| Formula | System | Functional | Remark | Result |
|---|---|---|---|---|
| amorphous indium gallium oxide with an atomic In:Ga ratio of 1:5 | O atom (bonded to 2 In and 1 Ga; 3.36 Å from the defect) at an O vacancy holding one H (charge +1; as H on metal; the missing O was bonded to 1 In and 2 Ga; nearest metals Ga at 1.7 Å, Ga at 1.8 Å, In at 2.6 Å, Ga at 3.3 Å and In at 3.7 Å) | DFT (r2SCAN) | such values missed their lab check; a learned potential made the glass | quadrupole coupling C_Q of ¹⁷O 5.36 MHz; field-gradient asymmetry η 0.48 |
| amorphous In-Ga-Zn-O (In:Ga:Zn = 2:3:1) | O atom (bonded to 3 In and 1 Ga; 2.55 Å from the defect) at an O vacancy holding one H (charge +1; as H on metal; the missing O was bonded to 3 In and 1 Ga; nearest metals In at 2.3 Å, In at 2.4 Å, Ga at 2.4 Å, In at 2.5 Å and Ga at 2.8 Å) | DFT (r2SCAN) | such values missed their lab check; a learned potential made the glass | quadrupole coupling C_Q of ¹⁷O 2.81 MHz; field-gradient asymmetry η 0.29 |
| InGaZnO4 quenched into the amorphous state at 3 K ps⁻¹ | O atom (bonded to 3 In and 1 Zn; 2.76 Å from the defect) at an O vacancy with one H 2.2 Å away (charge -1; as H on metal; the missing O was bonded to 2 Ga and 1 Zn; the metals nearest to the vacant site are Ga at 1.6 Å, Ga at 1.6 Å, Zn at 2.1 Å, Ga at 3.2 Å and Zn at 3.4 Å) | LAK on r²SCAN geometries | such values missed their lab check; a learned potential made the glass; metals trap two of the electrons, and in HSE06 such forms are almost never as stable as charge +1 | quadrupole coupling C_Q of ¹⁷O -1.47 MHz |
| amorphous In-Ga-Zn-O (In:Ga:Zn = 4:1:1) | O atom (bonded to 1 In, 1 Ga and 1 Zn; to 1 In, 1 Ga and 2 Zn without the defect; 3.32 Å from the defect) at an O vacancy (charge +2; the missing O was bonded to 3 In; nearest metals In at 2.3 Å, In at 2.5 Å, In at 2.8 Å, In at 3.0 Å and In at 3.1 Å) | LAK on r²SCAN geometries | such values missed their lab check; a learned potential made the glass | quadrupole coupling C_Q of ¹⁷O 3.16 MHz |
| amorphous Ga-Zn oxide (Ga:Zn = 2:1) | O atom (bonded to 2 Ga and 1 Zn; 2.63 Å from the defect) at an O vacancy (charge +2; the missing O was bonded to 2 Ga and 1 Zn; nearest metals Ga at 1.9 Å, Ga at 2.1 Å, Zn at 2.5 Å, Ga at 3.4 Å and Ga at 3.5 Å) | DFT (r2SCAN) | such values missed their lab check; a learned potential made the glass | quadrupole coupling C_Q of ¹⁷O 5.01 MHz; field-gradient asymmetry η 0.86 |
| amorphous In-Ga-Zn-O (In:Ga:Zn = 3:1:1) | O atom (bonded to 3 In and 1 Zn; 3.89 Å from the defect) at interstitial H (charge -1; as a hydroxyl; nearest metals In at 2.4 Å, In at 2.7 Å, In at 2.7 Å, In at 3.0 Å and Ga at 3.2 Å) | DFT (r2SCAN) | such values missed their lab check; a learned potential made the glass; the structure isn't a minimum in HSE06; it may ionize in a larger cell; metals trap two of the electrons, and in HSE06 such forms are almost never as stable as charge +1 | quadrupole coupling C_Q of ¹⁷O 4.48 MHz; field-gradient asymmetry η 0.15 |
| amorphous gallium zinc oxide with an atomic Ga:Zn ratio of 1:1 | O atom (bonded to 2 Ga and 1 Zn; 2.24 Å from the defect) at interstitial H (charge -1; as H on metal; nearest metals Ga at 1.5 Å, Zn at 2.8 Å, Zn at 2.9 Å, Ga at 3.1 Å and Ga at 3.2 Å) | HSE06 on r²SCAN geometries | such values missed their lab check; a learned potential made the glass; usually not the lowest form at this charge | quadrupole coupling C_Q of ¹⁷O 4.76 MHz |
| amorphous indium gallium oxide with an atomic In:Ga ratio of 3:1 | O atom (bonded to 4 In; 2.72 Å from the defect) at an O vacancy holding one H (charge -1; as H on metal; the missing O was bonded to 4 In; nearest metals In at 2.0 Å, In at 2.3 Å, In at 2.3 Å, In at 2.3 Å and In at 3.6 Å) | DFT (r2SCAN) | such values missed their lab check; a learned potential made the glass; it may ionize in a larger cell; metals trap two of the electrons, and in HSE06 such forms are almost never as stable as charge +1; the sign means little, as η is near 1 | quadrupole coupling C_Q of ¹⁷O -2.25 MHz; field-gradient asymmetry η 0.94 |
| amorphous In-Ga-Zn-O (In:Ga:Zn = 1:1:2) | O atom (bonded to 1 In, 1 Ga and 1 Zn; to 1 In, 1 Ga and 2 Zn without the defect; 3.56 Å from the defect) at an O vacancy (charge +2; the missing O was bonded to 1 Ga and 3 Zn; nearest metals Zn at 2.1 Å, Zn at 2.3 Å, Ga at 2.9 Å, Zn at 2.9 Å and Zn at 3.4 Å) | DFT (r2SCAN) | such values missed their lab check; a learned potential made the glass | quadrupole coupling C_Q of ¹⁷O 6.17 MHz; field-gradient asymmetry η 0.29 |
| amorphous In-Ga-Zn-O (In:Ga:Zn = 2:1:2) | O atom (bonded to 4 In; 3.75 Å from the defect) at an O vacancy (charge 0; the missing O was bonded to 1 In, 1 Ga and 1 Zn; nearest metals Ga at 1.7 Å, Zn at 1.8 Å, Zn at 2.6 Å, In at 2.9 Å and Ga at 3.7 Å) | LAK on r²SCAN geometries | such values missed their lab check; a learned potential made the glass | quadrupole coupling C_Q of ¹⁷O -2.86 MHz |
| amorphous In-Ga-Zn-O (In:Ga:Zn = 1:4:1) | O atom (neighbours Ga at 1.86 Å (which has 5 O), Ga at 1.87 Å (5 O), Ga at 1.94 Å (5 O); 2.64 Å from the defect) at an O vacancy (charge 0; the missing O was bonded to 1 In, 1 Ga and 1 Zn; nearest metals In at 2.3 Å, Zn at 2.3 Å, Ga at 2.6 Å, Ga at 2.6 Å and Zn at 3.2 Å) | LAK on r²SCAN geometries | such values missed their lab check; a learned potential made the glass; it may ionize in a larger cell; includes a lasting rearrangement of the glass; the sign means little, as η is near 1 | quadrupole coupling C_Q of ¹⁷O -3.71 MHz; field-gradient asymmetry η 0.89 |
| amorphous In-Ga-Zn oxide (In:Ga:Zn = 1:3:6) | O atom (bonded to 2 Ga and 1 Zn; 3.75 Å from the defect) at an O vacancy holding one H (charge +1; as H on metal; the missing O was bonded to 4 Zn; nearest metals Zn at 2.0 Å, Zn at 2.0 Å, Zn at 2.9 Å, Zn at 2.9 Å and Zn at 3.3 Å) | DFT (r2SCAN) | such values missed their lab check; a learned potential made the glass | quadrupole coupling C_Q of ¹⁷O 5.17 MHz; field-gradient asymmetry η 0.30 |